Computed values

Compound	System	Functional	Remark	Result
amorphous SiO2 with 4.1 OH per nm²	reaction O-[C3H9Si]* + Co(iPr-amd)2 → O-Co(iPr-amd)* + [C3H9Si]iPr-amd (Co(iPr-amd)2 = bis(N,N'-diisopropylacetamidinato)cobalt) at a full inhibitor layer of (dimethylamino)trimethylsilane (bound by SiMe3(NMe2) + H* → SiC3H9* + C2H7N; 2.8 per nm²), 1.45 nm² cell, gas at 10 Pa	transition-state theory on HSE06-D3(BJ)//r²SCAN+rVV10	not checked against measurements; a higher saddle may lie on the way; from a constrained structure, not a true saddle; its electronic state is in doubt; one patch of a glass that a learned potential made; the slab has a lower form; with estimated vibrations	log10 of the net turnover frequency in s⁻¹ at 150 °C, neglecting competing reactions -35.7; log10 of the net turnover frequency in s⁻¹ at 250 °C, neglecting competing reactions -30.4; log10 of the net turnover frequency in s⁻¹ at 350 °C, neglecting competing reactions -26.8
a-HfO₂ surface covered with fluorine at 6.7 atoms/nm²	reaction MoO2Cl2 → MoO2Cl* + Cl* at a full inhibitor layer of (dimethylamino)trimethylsilane (bound by SiMe3(NMe2) + F* → C2H6N* + SiC3H9F; 2.5 per nm²), in-plane cell area 1.19 nm², pressure of the gas 10 Pa	transition-state theory on rev-vdW-DF2//r²SCAN+rVV10	not checked against measurements; from a constrained structure, not a true saddle; one patch of a glass that a learned potential made; the product can fall back, so it assumes a further step that takes 1 s; the slab has a lower form; with estimated vibrations	log10 of the net turnover frequency in s⁻¹ at 250 °C, neglecting competing reactions -6.2; log10 of the net turnover frequency in s⁻¹ at 400 °C, neglecting competing reactions -7.8; log10 of the net turnover frequency in s⁻¹ at 550 °C, neglecting competing reactions -8.7
bare Cu(111)	reaction HfCp(NMe2)3 → C11H22HfN3* + H* (by C-H scission; HfCp(NMe2)3 = (cyclopentadienyl)tris(dimethylamido)hafnium) at a full inhibitor layer of thiophene (bound by thiophene → C4H3S* + ½ H2; 4.7 per nm²), 1.48 nm² cell, gas at 10 Pa	transition-state theory on r²SCAN+rVV10	not checked against measurements; a product has no bond to the surface, and might desorb; assumes that the H is carried off; with estimated vibrations	log10 of the net turnover frequency in s⁻¹ at 150 °C, neglecting competing reactions -17.9; log10 of the net turnover frequency in s⁻¹ at 250 °C, neglecting competing reactions -15.0; log10 of the net turnover frequency in s⁻¹ at 350 °C, neglecting competing reactions -13.0
(111)-oriented TiN terminated by a full monolayer of NH instead of the next plane of nitrogen	reaction N-H* + Ru(dmbd)(CO)3 → N-Ru(CO)3(dmbd·H)* (Ru(dmbd)(CO)3 = tricarbonyl(2,3-dimethylbutadiene)ruthenium), in-plane cell area 0.93 nm², pressure of the gas 10 Pa	transition-state theory on r²SCAN+rVV10	this method missed its lab check on sticking probabilities; a structure isn't fully relaxed; crowded by its periodic images; the path was followed in a higher electronic state; the product can fall back, so it assumes a further step that takes 1 s; with estimated vibrations	log10 of the net turnover frequency in s⁻¹ at 150 °C, neglecting competing reactions -19.2; log10 of the net turnover frequency in s⁻¹ at 250 °C, neglecting competing reactions -18.0; log10 of the net turnover frequency in s⁻¹ at 350 °C, neglecting competing reactions -17.2; log10 of the net turnover frequency in s⁻¹ at 450 °C, neglecting competing reactions -16.5
bare ruthenium(0001)	reaction [C5H7O2]* + HfCp2Me2 → Me* + [C5H7O2]Hf(C5H5)2Me* (HfCp2Me2 = bis(cyclopentadienyl)dimethylhafnium) at a full inhibitor layer of acetylacetone (enol) (bound by Hacac → C5H7O2* + ½ H2; 2.5 per nm²), less one molecule per cell,, in-plane cell area 1.57 nm², pressure of the gas 10 Pa	transition-state theory on rev-vdW-DF2//r²SCAN+rVV10	not checked against measurements; from a constrained structure, not a true saddle; the product can fall back, so it assumes a further step that takes 1 s; with estimated vibrations	log10 of the net turnover frequency in s⁻¹ at 150 °C, neglecting competing reactions 0.7; log10 of the net turnover frequency in s⁻¹ at 250 °C, neglecting competing reactions -0.1; log10 of the net turnover frequency in s⁻¹ at 350 °C, neglecting competing reactions -1.7
bare tungsten(110)	reaction HfCl4 → HfCl3* + Cl* at a full inhibitor layer of 1-octanethiol (bound by OctSH → C8H17S* + ½ H2; 6.1 per nm²), less one molecule per cell,, in-plane cell area 1.48 nm², pressure of the gas 10 Pa	transition-state theory on optB88-vdW//r²SCAN+rVV10	not checked against measurements; from a constrained structure, not a true saddle; the inhibitors move aside, over an unknown barrier; the product can fall back, so it assumes a further step that takes 1 s; the top may be a constrained point on the way into the layer; with estimated vibrations	log10 of the net turnover frequency in s⁻¹ at 150 °C, neglecting competing reactions -13.4; log10 of the net turnover frequency in s⁻¹ at 250 °C, neglecting competing reactions -13.5; log10 of the net turnover frequency in s⁻¹ at 350 °C, neglecting competing reactions -13.6
amorphous MoO3 with 4.1 OH per nm² (a model of molybdenum's native oxide)	reaction [C5H5N]* + Ru(tmm)(CO)3 → [C5H5N]Ru(tmm)(CO)2* + CO (Ru(tmm)(CO)3 = tricarbonyl(trimethylenemethane)ruthenium) at a full inhibitor layer of pyridine (bound by pyridine → C5H4N* + H*; 2.0 per nm²), 1.46 nm² cell, gas at 10 Pa	transition-state theory on rev-vdW-DF2//r²SCAN+rVV10	not checked against measurements; a structure isn't fully relaxed; from a constrained structure, not a true saddle; one patch of a glass that a learned potential made; with estimated vibrations	log10 of the net turnover frequency in s⁻¹ at 150 °C, neglecting competing reactions -19.9; log10 of the net turnover frequency in s⁻¹ at 250 °C, neglecting competing reactions -16.2; log10 of the net turnover frequency in s⁻¹ at 350 °C, neglecting competing reactions -13.6